Within ωB97M-V//ωB97X-D3(BJ), the gas-phase dissociation Zn(allyl)2⁻ (rearranged) → Zn(allyl) + allyl⁻ (remark: not checked against measurements) is found to have a dissociation energy at 0 K of 1.89 eV.
Within r2SCAN ΔSCF on r2SCAN+rVV10 geometries, a Cl atom (in BCl2; bonded to B; one of 2 alike) of the adsorbed product of the step O-H* + BCl3 → O-BCl2* + HCl on Ge(100)-(2×1) with every dimer capped by one OH and one H, the OH groups aligned on one side of the row (coverage 0.78 per nm²) (remark: its lab check passed, but had no case like this; the product may have lower forms) is found to have a core-level Cl 2p3/2 binding energy (from the vacuum level of the adsorbate-free surface, calibrated to one measured line) of 204.75 eV.